Task: estimate the r2SCAN+rVV10 result for a shorted capacitor of polar (Pca21) Hf0.5Zr0.5O2 (001) on W(110) and under Mo(110) (8 cation planes thick, ordered alloy, bcc W and bcc Mo strained to fit the film, abrupt single-domain model, polarization counted from cubic fluorite, at the top electrode) (remark: this method missed its lab check; sensitive to the k-mesh; includes any change in the interface's bonding).
Answer: change in electron barrier height on polarisation reversal (pointing away from the electrode minus towards it) 0.25 eV, change in electron Schottky barrier height on polarization reversal, scaled to a thick film (P away from minus toward the electrode) 0.25 eV and effective screening length λ<sub>eff</sub> 0.020 Å